First-principles data

When trigonal Ni-Cu-Al compound Ni2CuAl3 (P-3m1) is calculated with HSE12s, the frequency of the lowest Γ-point optical mode (negative values denote imaginary frequencies) is 123.8 cm⁻¹. We ran MACE-MPA-0 (machine-learned potential) on Sn4GeSe6 (C2/m) and found that its G_VRH is 17.77 GPa, its Hill Young's modulus EH is 45.60 GPa, its highest zone-center phonon frequency of the computed cell is 153.6 cm⁻¹, its ΔH_mix relative to Sn5Se6 (C2/m) and Ge5Se6 (C2/m) is 2.085 meV/atom, its Poisson's ratio νH in the Hill approximation is 0.283 and its longitudinal wave velocity of the polycrystalline aggregate is 3.214 km s⁻¹. We ran PET-MAD-S 1.6 (machine-learned potential) on Nb4AsP3 (Pmm2) and found that its G_VRH is 97.00 GPa, its Hill Young's modulus EH is 243.8 GPa, its Poisson's ratio νH in the Hill approximation is 0.257, its longitudinal wave velocity of the polycrystalline aggregate is 6.582 km s⁻¹, its polycrystalline transverse sound velocity is 3.767 km s⁻¹ and its elastic-constant Debye temperature TD is 490.6 K. We ran PBE0 on CsCuCdSe2 (Cmme) and found that its calculated band-gap energy is 3.41 eV.